HSE06 hybrid DFT run on orthorhombic TiSn3O8 (Immm), Al substitutional on Ti (remark: further charges may be stable) finished: (0/+) thermodynamic transition level above the valence band edge = 0.40 eV, (0/+) thermodynamic transition level below the conduction band edge = 3.38 eV, (−/0) thermodynamic transition level above the valence band edge = 0.50 eV, (−/0) thermodynamic transition level below the conduction band edge = 3.29 eV
HSE06 hybrid DFT run on CrVO4-type InPO4, (010)-oriented surface, outermost layer a half-occupied layer of In, subsurface 2 O, from the bulk band edges finished: conduction band minimum below the vacuum level = 5.37 eV
HSE06 hybrid DFT run on β-TeO3, vacant O site finished: (+/2+) thermodynamic transition level above the valence band edge = 1.90 eV, (+/2+) thermodynamic transition level below the conduction band edge = 1.03 eV, (0/+) thermodynamic transition level above the valence band edge = 2.12 eV, (0/+) thermodynamic transition level below the conduction band edge = 0.81 eV, (−/0) thermodynamic transition level above the valence band edge = 2.36 eV, (−/0) thermodynamic transition level below the conduction band edge = 0.57 eV
r²SCAN+rVV10 run on triclinic CsHg2PuBr8 (P-1) finished: total magnetic moment per atom = 0.42 μB/atom
HSE06 hybrid DFT run on SrCa2SnTe4 (P2/m), (001) surface, ending in half a plane of SrSn over 2 Te, from the bulk band edges finished: conduction band minimum below the vacuum level = 1.19 eV
r2SCAN meta-GGA run on hexagonal Mg3In (P63/mmc), (10-11)-oriented surface, outermost layer 2 Mg, subsurface MgIn finished: workfunction = 3.69 eV
r²SCAN with HSE06 band edges run on orthorhombic Zn2SnSiN4 (Pmn21), vacant Sn site finished: PL band width W(300 K) for hole capture by the +1 state = 0.52 eV
r²SCAN with HSE06 band edges run on trigonal TlPt2Se3 (P-3m1), Cl substitutional on Se finished: (0/+) thermodynamic transition level above the valence band edge = 0.52 eV, (0/+) thermodynamic transition level below the conduction band edge = 0.47 eV, (−/0) thermodynamic transition level above the valence band edge = 0.86 eV, (−/0) thermodynamic transition level below the conduction band edge = 0.13 eV